AgYMg (101̄0) surface [No. 189], 13.1 Å film by DFT (PBEsol) -> DOS within ~0.2 eV of EF 0.936 states/eV per atom
elemental ruthenium, (111) thin film, about 13 Å thick by r2SCAN meta-GGA -> DOS within ~0.2 eV of EF 1.179 states/eV per atom
epsilon-Ag3Sn [Pmmn], (100) surface, 9.5 Å film by vdW-DF-C09 -> DOS within ~0.2 eV of EF 0.266 states/eV per atom
ZnMn (110) surface [No. 221], 10.4 Å film by DFT (PBE) -> DOS within ~0.2 eV of EF 0.757 states/eV per atom, spin polarisation near the Fermi level -58.37 %, maximum site-projected spin moment 3.346 μB
CuNiCoMo [No. 119] by DFT (PBE) -> DOS within ~0.2 eV of EF 0.819 states/eV per atom, mean carrier speed at the Fermi energy 2.733 10⁵ m/s
NiMg₃C₄ (010) surface [No. 71], 10.8 Å film by DFT (PBE) -> DOS within ~0.2 eV of EF 0.291 states/eV per atom
In [P63/mmc], (10-10) surface, 5.8 Å film by revPBE+D3(BJ) -> DOS within ~0.2 eV of EF 0.514 states/eV per atom
Co₂FeMn (110) surface [No. 99], 5.1 Å film by DFT (PBEsol) (remark: doubtful) -> DOS within ~0.2 eV of EF 1.312 states/eV per atom, spin polarisation near the Fermi level -43.70 %
D023 hafnium trialuminide by DFT (PBEsol) -> DOS within ~0.2 eV of EF 0.293 states/eV per atom
AuCo₃ [No. 221] by DFT (PBE) -> DOS within ~0.2 eV of EF 1.013 states/eV per atom, mean carrier speed at the Fermi energy 3.506 10⁵ m/s, spin polarisation near the Fermi level -74.04 %, maximum site-projected spin moment 1.786 μB
AgTi [No. 129] by WC -> DOS within ~0.2 eV of EF 0.451 states/eV per atom
CoCuBaAs₂ (100) surface [No. 119], 4.1 Å film by PW91 -> DOS within ~0.2 eV of EF 0.688 states/eV per atom, spin polarisation near the Fermi level -20.66 %, maximum site-projected spin moment 0.197 μB
Co₆Ir (100) surface [No. 12], 8.2 Å film by DFT (PBE) -> DOS within ~0.2 eV of EF 1.064 states/eV per atom, spin polarisation near the Fermi level -60.03 %, maximum site-projected spin moment 1.824 μB
hcp metallic rhodium (112̄0) surface, 5.5 Å film by DFT (PBEsol) -> DOS within ~0.2 eV of EF 2.108 states/eV per atom
rutile WO2 [P42/mnm] by DFT (PBE) -> DOS within ~0.2 eV of EF 0.245 states/eV per atom
CeFeCoGe2 [I-4m2], (100) surface, 4.0 Å film by DFT (PBE) (remark: doubtful) -> DOS within ~0.2 eV of EF 0.979 states/eV per atom
ZrBaTe₆ [No. 38], freestanding sheet, 2 layers by PBE+D3(BJ) -> DOS within ~0.2 eV of EF 0.374 states/eV per atom
Ni2InSb [Pmn21], (100) surface, 5.7 Å film by DFT (PBE) -> DOS within ~0.2 eV of EF 0.675 states/eV per atom
InYN₂ (110) surface [No. 123], 7.2 Å film by DFT (PBEsol) (remark: doubtful) -> DOS within ~0.2 eV of EF 0.093 states/eV per atom
MoW (010) surface [No. 65], 13.5 Å film by r2SCAN meta-GGA -> DOS within ~0.2 eV of EF 0.632 states/eV per atom
MoPt2-type Ni₂V by DFT (PBEsol) -> DOS within ~0.2 eV of EF 0.847 states/eV per atom, mean carrier speed at the Fermi energy 3.508 10⁵ m/s
MoW₄ (0001) surface [No. 166], 9.1 Å film by DFT (PBE) -> DOS within ~0.2 eV of EF 0.713 states/eV per atom
TiSnSe [P3m1] by DFT-LDA -> DOS within ~0.2 eV of EF 0.603 states/eV per atom, mean carrier speed at the Fermi energy 4.034 10⁵ m/s
Ti₂SiGe [No. 187] by DFT-LDA (remark: doubtful) -> DOS within ~0.2 eV of EF 0.507 states/eV per atom
LuNi2B2C [I4/mmm], (100) surface, 6.9 Å film by r2SCAN meta-GGA -> DOS within ~0.2 eV of EF 0.492 states/eV per atom
1T-nickel ditelluride (101̄1) surface [No. 164], 11.1 Å film by DFT (PBEsol) -> DOS within ~0.2 eV of EF 0.518 states/eV per atom
PdPt (100) surface [No. 12], 4.6 Å film by DFT (PBE) -> DOS within ~0.2 eV of EF 2.229 states/eV per atom
NiCuSeTe (112̄0) surface [No. 160], 5.5 Å film by DFT (PBEsol) -> DOS within ~0.2 eV of EF 0.576 states/eV per atom
NbGeSb [No. 129] by DFT (PBE) -> DOS within ~0.2 eV of EF 0.244 states/eV per atom
ZnMg₂ [No. 15] by DFT-LDA -> DOS within ~0.2 eV of EF 0.297 states/eV per atom
SbTaSe₄ [No. 8], freestanding sheet, 1 layer by PBE+D3(BJ) -> DOS within ~0.2 eV of EF 0.282 states/eV per atom
CoSBr [Pmmn], sheet, 1 layer by WC -> DOS within ~0.2 eV of EF 0.389 states/eV per atom